First-principles data

Calculations on zb-Al0.67Sc0.33N:Lu with Lu on 2.08% of cation sites (zero external stress, random alloy modelled by one Al31Sc16LuN48 SQS) with GGA-PBEsol (remark: not checked against measurements) yield an energy difference from the wurtzite phase, E − E_wurtzite of 106.5 meV per formula unit.
With LDA, we obtain for rs-GaN with 12.5 cation% Mg and 12.5 cation% Zr (zero external stress, random alloy modelled by one Ga36Mg6Zr6N48 SQS) (remark: the same calculation in r2SCAN+rVV10 missed its lab check) an energy difference from the wurtzite phase, E − E_wurtzite of 469.8 meV per formula unit.
Calculations on h-BN-like Al0.75Sc0.25N with 50% Ga substitution on the cation sublattice, layers constrained to be planar (zero external stress, random alloy modelled by one Ga24Sc12Al12N48 SQS) with LDA (remark: not checked against measurements) yield an energy difference from the wurtzite phase, E − E_wurtzite of 208.4 meV per formula unit.
Calculations on layer-ordered Sc-substituted GaN (layered hexagonal, no buckling allowed, 33.3 cation% Sc in total, all in alternate basal planes) (no applied stress or strain, modeled with a Ga32Sc16N48 cell) with HSE06 on r²SCAN+rVV10 geometries (remark: not checked against measurements) yield an energy difference from the wurtzite phase, E − E_wurtzite of 223.0 meV per formula unit.
With LDA, we obtain for zinc blende GaN with Gd on 50% of the cation sites (stress-free, one quasi-random Ga24Gd24N48 cell) (remark: not checked against measurements) an energy difference from the wurtzite phase, E − E_wurtzite of 115.5 meV per formula unit.
With LDA, we obtain for h-BN-like GaN with 8.33% Sb substitution on the cation sublattice, layers constrained to be planar (zero external stress, random alloy modelled by one Ga44Sb4N48 SQS) (remark: not checked against measurements) an energy difference from the wurtzite phase, E − E_wurtzite of 465.8 meV per formula unit.
With GGA-PBEsol, we obtain for layered h-GaN (constrained flat) doped with 4.17 cat.% Mg and with O on 4.17% of the anion sites (zero external stress, random alloy modelled by one Ga46Mg2N46O2 SQS) (remark: not checked against measurements) an energy difference from the wurtzite phase, E − E_wurtzite of 425.6 meV per formula unit.
With r²SCAN+rVV10, we obtain for zb-Al0.75Sc0.25N:In with In on 16.7% of cation sites (zero external stress, random alloy modelled by one Al28Sc12In8N48 SQS) (remark: not checked against measurements) an energy difference from the wurtzite phase, E − E_wurtzite of 82.1 meV per formula unit.
With r²SCAN, we obtain for layered hexagonal (held flat) AlN with Dy on 33.3% of the cation sites (stress-free, one quasi-random Al32Dy16N48 cell) (remark: not checked against measurements) an energy difference from the wurtzite phase, E − E_wurtzite of 232.0 meV per formula unit.
With r²SCAN, we obtain for rs-AlN with 25 cation% Ca and 25 cation% Hf (zero external stress, random alloy modelled by one Al24Ca12Hf12N48 SQS) (remark: the same calculation in r2SCAN+rVV10 missed its lab check) an energy difference from the wurtzite phase, E − E_wurtzite of 115.2 meV per formula unit.
With r²SCAN+rVV10, we obtain for Ga-doped rocksalt Al0.83Sc0.17N with 50% of the cation sites substituted (zero external stress, random alloy modelled by one Ga24Al16Sc8N48 SQS) (remark: this method missed its lab check) an energy difference from the wurtzite phase, E − E_wurtzite of 465.0 meV per formula unit.
With r²SCAN+rVV10, we obtain for Zn/Ti co-substituted GaN in the layered hexagonal phase, kept flat, with cation-site fractions of 16.7% and 16.7%, respectively (zero external stress, random alloy modelled by one Ga32Zn8Ti8N48 SQS) (remark: not checked against measurements) an energy difference from the wurtzite phase, E − E_wurtzite of 305.1 meV per formula unit.